Within r²SCAN, a Se_O center in monoclinic GaInO4Zn (P2/m, No. 10) (cations ordered, O site, first shell of 1 Ga + 3 In with mean distance 2.15 Å, m_tot = 0 μB at q = +6 and 1 μB at q = +5, metastable (not lowest-energy) state at q = +6) (remark: it has rearranged away from the named sites; the same atoms are lower as another defect; one charge is never the lowest (negative U); an unsure charge correction; one charge would lose its carrier to a band; from an extrapolated curve; such values missed their lab check) is found to have a Franck–Condon relaxation energy in charge state +6 after a vertical transition from charge state +5 of 2.26 eV and a Franck–Condon relaxation energy in charge state +5 after a vertical transition from charge state +6 of 2.19 eV.